Calculated properties

Calculations on an O atom (bonded to 2 Ga and 2 Zn; 3.71 Å from the defect) at interstitial H (charge -1; as a hydroxyl; nearest metals Ga at 2.4 Å, In at 2.5 Å, In at 2.6 Å, In at 2.8 Å and Ga at 3.0 Å) in low-density amorphous structure of InGaZnO4 at 4.75 grams per cubic centimetre with r2SCAN meta-GGA (remark: such values missed their lab check; a learned potential made the glass; it may ionize in a larger cell; metals trap two of the electrons, and in HSE06 such forms are almost never as stable as charge +1) yield a quadrupole coupling C_Q of ¹⁷O of -2.89 MHz and a field-gradient asymmetry η of 0.45.